First-principles data

(1 0 0) orthorhombic La2Ir2Ni surface (Immm), 6.4 Å thick
functional: PBEsol
DOS within ~0.2 eV of EF: 1.064 states/eV per atom

(1 0 0) tetragonal RuRh8 surface (I4/mmm), 8.0 Å thick
functional: HSE06
DOS within ~0.2 eV of EF: 0.771 states/eV per atom

(0001) Ni3Sn-type La3Al surface, 8.1 Å thick
functional: TM
DOS within ~0.2 eV of EF: 1.238 states/eV per atom

(1 1 0) tetragonal ScHfZn2 surface (P4/mmm), 9.2 Å thick
functional: MS1
DOS within ~0.2 eV of EF: 0.912 states/eV per atom

(1 0 1) tetragonal Rh2NiGa3 surface (P4/mmm), 11.3 Å thick
functional: HSE12+SOC
DOS within ~0.2 eV of EF: 0.323 states/eV per atom

(1 1 0) orthorhombic LaCuIn2 surface (Cmcm), 8.3 Å thick
functional: HISS
DOS within ~0.2 eV of EF: 0.598 states/eV per atom

MoCo2Pt, (100)-oriented slab, approx. thickness 7 Å, Ir instead of the outermost Co
functional: LDA
DOS within ~0.2 eV of EF: 1.258 states/eV per atom
spin polarisation near the Fermi level: -13.51 %
maximum atom-resolved spin moment: 0.907 μB

(1 0 0) tetragonal SrCoSi surface (P4/nmm), 7.7 Å thick
functional: HSEsol
DOS within ~0.2 eV of EF: 0.680 states/eV per atom

(1 1 0) tetragonal Hf2PdAu3 surface (P4mm), 7.4 Å thick
functional: PBEsol
DOS within ~0.2 eV of EF: 0.540 states/eV per atom

(1 1 0) orthorhombic TiMoGe4 surface (F222), 6.4 Å thick
functional: r2SCAN+SOC
remark: doubtful
DOS within ~0.2 eV of EF: 0.474 states/eV per atom

Ta4Mo, (001)-oriented slab, ~8 Å thick ({100} of the parent cubic lattice), outermost Ta replaced by Nb
functional: PBEsol
DOS within ~0.2 eV of EF: 1.183 states/eV per atom

(1 0 1) tetragonal Ta4CoP surface (P4/mcc), 3.8 Å thick
functional: BEEF-vdW
DOS within ~0.2 eV of EF: 1.027 states/eV per atom

TiV2WN2 (Imm2), (010) surface, 8.4 Å film
functional: LDA
DOS within ~0.2 eV of EF: 0.912 states/eV per atom

(10-10) hexagonal PdNiGe surface (P-62m), 10.8 Å thick
functional: PBEsol
DOS within ~0.2 eV of EF: 0.433 states/eV per atom

Au2InSn, (11-20)-oriented slab, film thickness ~8 Å, plane indexed on the ordered lattice, Al replacing the outermost In atoms
functional: HSE03
DOS within ~0.2 eV of EF: 0.255 states/eV per atom

(11-20) rhombohedral Y2SnC surface (R-3m), 5.4 Å thick
functional: r2SCAN+D3(BJ)
DOS within ~0.2 eV of EF: 0.373 states/eV per atom